First-principles data

Compound & Symmetry & Case & Method & Remark & Result \\
\hline
Nb2MoCN2 & P3m1, trigonal & hafnium at the niobium position (Hf_Nb) (next to 3 C and 3 N), 1 out of 8 & AM05 & doubtful: it includes the strain energy of another functional's geometry & substitution energy -0.22 eV \\
Cd7S6Se & R3m & - & r²SCAN & - & cell parameter a 4.181 Å; cell length c 71.74 Å \\
Co$_{3}$NiPt$_{4}$Se$_{16}$ & P1, triclinic & - & rVV10 & - & heat of formation -0.31 eV per atom \\
AuAg$_{2}$In$_{2}$ & Fmm2, orthorhombic & - & WC & - & theoretical bandgap energy 0.00 eV \\
FePt$_{2}$Ni & P4/mmm, tetragonal & point defect In$_{\mathrm{Fe}}$, substitution level 1/8 & GGA-PBEsol & - & electronic density of states near the Fermi level (within about 0.4 eV) 0.890 states/eV per atom; spin polarisation of the electronic states near the Fermi level -49.01 %; total magnetic moment per cell 33.61 Bohr magnetons; highest spin moment of any atom 3.191 Bohr magnetons \\
Ti2MoNi & P4/mmm & - & GGA-PBEsol & - & heat of formation -0.29 eV per atom \\
MgSc$_{5}$Cu$_{4}$Ni$_{2}$ & Cm, monoclinic & - & PET-OMat-S (machine-learned potential) & - & heat of formation -0.32 eV per atom \\
Ca2LaYAl4Si4 & C2/m & - & HISS & - & volume per atom 21.9 Å³ per atom \\
Hf$_{4}$Zr$_{4}$C$_{4}$N & C2/m, monoclinic & - & PET-MAD-S 1.6 (machine-learned potential) & - & transverse sound velocity v$_{t}$ of the polycrystalline aggregate 3.347 km s⁻¹; θ$_{D}$ from elastic constants 441.8 K \\
ZrTiCu$_{2}$Si$_{4}$ & P4mm, tetragonal & neutral point defect V$_{\mathrm{Ti}}$, 32-atom simulation cell & HSE12s & - & electronic density of states near the Fermi level (within about 0.4 eV) 0.332 states/eV per atom \\
(0001)-oriented La$_{2}$Pt$_{6}$Zn surface & P$\bar{3}$m1, trigonal & 6.1-Å-thick slab & PET-MAD-S 1.6 (machine-learned potential) & - & surface energy σ 1.02 J/m² \\
RhSbS$_{3}$ & - & point defect Ir$_{\mathrm{Rh}}$ in a sheet, substitution level 1/8 & HSE & doubtful: it includes the strain energy of another functional's geometry & substitution energy 0.43 eV \\
NbMo$_{5}$ & C2/m, monoclinic & neutral point defect Mo$_{\mathrm{Nb}}$, 36-atom cell, Nb-rich growth conditions & HSE & doubtful: it includes the strain energy of another functional's geometry & formation enthalpy 0.35 eV \\
Fe$_{4}$AlSi$_{3}$ & P4/mmm, tetragonal & point defect Sn$_{\mathrm{Al}}$, substitution level 1/4 & DFT-LDA & doubtful: it includes the strain energy of another functional's geometry & substitution energy 3.04 eV \\
hexagonal BaFeO$_{3}$ & - & - & HSE & doubtful: the cells may be in different spin or electronic states, so their differences needn't come from the stated change & highest spin moment of any atom 4.073 Bohr magnetons \\
GeCr$_{2}$VSe$_{6}$ & R3, rhombohedral & - & HSE & - & electronic density of states near the Fermi level (within about 0.4 eV) 0.162 states/eV per atom; spin polarisation of the electronic states near the Fermi level 49.62 %; highest spin moment of any atom 3.136 Bohr magnetons \\